DFT results

[PBEsol] MgPb₇SeS₇ in Cm: mean electron mass = 0.20 electron masses
[PBEsol] ScAsO₃ in R3m: mean electron mass = 1.07 electron masses